Computed values

[r2SCAN+D3(BJ)] Cs2H4AsP (space group Imm2): average ε_∞ = 3.728, long-wavelength refractive index n_∞ averaged over polarisation directions = 1.931